Simulation summary

Task: estimate the PBE+D3(BJ) result for Ga₄Se₃S [Pm].
Answer: K_0 32 GPa

Task: estimate the r2SCAN result for Pt₃Al [Pm3̄m].
Answer: mean atomic volume 14.7 Å3/atom

Q: What does mBJ give for LaPbAlTiO6 [P42/mmc] (-3% biaxial strain in the (001) plane) (remark: doubtful)?
A: The directionally averaged hole effective mass (harmonic mean) is 0.762 m0.

Task: estimate the PET-MAD-S 1.6 (machine-learned potential) result for MoNbN2 [P-6m2].
Answer: mean atomic volume 10.4 Å3/atom